Computed values

Task: estimate the PBE result for orthorhombic NaSrSb in Pnma, no. 62.
Answer: ρ 3.96 g cm⁻³, energy relative to competing phases 7 meV/atom and cohesion energy 2.63 eV/atom

Q: What does r2SCAN give for monoclinic ordered Cs0.5K0.5FeS2 in P2/c, no. 13?
A: The maximum on-site magnetic moment is 3.28 μ_B, the μ_0M_s is 0.00 T and the energy by which FM order is favored over the best competing order is -577 meV per magnetic atom.

Q: What does PBE give for NiAsSe in P213?
A: The ρ is 6.96 g cm⁻³, the energy relative to competing phases is -26 meV/atom, the cohesion energy is 3.74 eV/atom and the DOS(EF) is 0.53 per eV per atom.
When NiAsSe (jolliffeite, Pa-3) is measured, the density is 7.1 g/cm³ (calculated from X-ray cell).

Q: What does HSE06 give for monoclinic KBiAs in C2/m, no. 12?
A: The calculated E_gap is 0.00 eV.

Task: estimate the r2SCAN result for trigonal BaLaZn2Sn2 in P-3m1, no. 164.
Answer: formation energy from the elements -0.69 eV/atom

Task: estimate the r2SCAN result for cubic ScIr2In in Fm-3m, no. 225.
Answer: calculated E_gap 0.00 eV

Q: What does r²SCAN+D4 give for monoclinic Bi2HgBr4 in C2/m, no. 12?
A: The volume per atom is 33.3 Å³ per atom.

Q: What does r2SCAN give for hexagonal Co3H in P6_322, no. 182?
A: The ρ is 8.74 g cm⁻³, the energy relative to competing phases is 58 meV/atom, the cohesion energy is 4.07 eV/atom and the DOS(EF) is 0.56 per eV per atom.

Task: estimate the r²SCAN+rVV10 result for tetragonal CdMn2O4 in I4_1/amd, no. 141.
Answer: magnetic moment per atom 0.00 μB per atom

Q: What does r²SCAN with independent particles and HSE06's gap give for hexagonal ordered Na2.5Li0.5Sb in P-6m2, no. 187 (gap: HSE06, wavelength: 808, thickness: 500)?
A: The polarization anisotropy of the absorption onset is 0.37 eV, the linear absorption coefficient at a wavelength of 808 nm is 2.03 per μm, the photovoltaic efficiency limit for an absorber thickness of 500 nm is 29.1 % and the electronic contribution to the relative permittivity at the independent-particle level is 7.32.

Task: estimate the r2SCAN result for LuInO3 in R3c.
Answer: ρ 8.49 g cm⁻³, energy relative to competing phases 49 meV/atom and cohesion energy 5.86 eV/atom
In the lab, LuInO3 (P63cm) shows a density of 8.3 g/cm³.

Q: What does r²SCAN linear response, mean field give for trigonal MnCoSb2 in P-3m1, no. 164 (transition: Curie)?
A: The TC^MFA (linear response) is 818 K.